Calculated properties

tetragonal CaLa₂As₂ (100) surface [P4/mbm, tetragonal], thickness t = 12.0 Å | PET-OMat-S (machine-learned potential) | surface energy: 1.06 J/m2
RuB2, (100) film, about 10 Å thick, with Ir for the outermost Ru | DFT (PBEsol) | density of states within about 0.2 eV of the Fermi level: 0.266 states/eV per atom
hexagonal NiCo₂Ge₂ [P-6m2, hexagonal] | DFT (PBEsol) (remark: not the ground state) | lowest optical phonon at the zone centre (negative if imaginary): 74.89 cm⁻¹
trigonal Na₂BeGeAs₂ [P3m1, trigonal], neutral As vacancy (next to 3 Ge), periodic cell with 54 atoms | r2SCAN meta-GGA | mean outward shift of the defect site's first shell of neighbours: -0.155 Å | largest shift of a host atom: 0.155 Å
AgAl8 [I4/mmm], (100) surface, 12.8 Å film | HSE06 hybrid DFT (remark: doubtful: it includes the strain energy of another functional's geometry) | surface energy: 1.08 J/m2
RaCoO6At [P312] | HSE06 hybrid DFT | volume: 15.5 Å³/atom
Y3Rh2Ag [P4/mmm] | DFT (PBEsol) | bulk modulus: 99 GPa
M-YTaO4 [C2/c], La substituting for Ta, 1 in 8 | DFT-LDA | net spin moment of the cell: 2 μB | largest spin moment on one atom: 0.412 μB
AcHgO6I [P312], neutral F interstitial, 27-atom cell, from the pure elements | DFT (PBEsol) | defect formation energy: -0.65 eV
cubic GdAgCu₄ [F-43m, cubic] | HSE06 hybrid DFT | density of states within about 0.4 eV of the Fermi level: 0.387 states/eV per atom | spin polarisation near the Fermi level: -14.58 % | largest spin moment on one atom: 7.159 μB
SrMgPd2Ga [I-4m2], (100) surface, 4.2 Å film | HISS+SOC | work function: 3.13 eV
monoclinic V₅Mo (110) surface [C2/m, monoclinic], thickness t = 11.0 Å | r2SCAN meta-GGA | surface energy: 3.02 J/m2
trigonal Mo₂C [P-31m, trigonal], substitutional Cu impurity at the Mo site, 1-in-18 replacement | r2SCAN+D3(BJ)-ATM | density of states within about 0.4 eV of the Fermi level: 0.546 states/eV per atom
orthorhombic RbAu₂AsS₄ (001) surface [I222, orthorhombic], thickness t = 8.6 Å | DFT (PBEsol) | electron affinity: 4.05 eV
orthorhombic LaO₃ [Cmcm, orthorhombic] | PET-MAD-S 1.6 (machine-learned potential) | volume: 13.4 Å³/atom
orthorhombic MgZn₄Se₄Te [Imm2, orthorhombic] | HSEsol | calculated smallest direct gap: 2.024 eV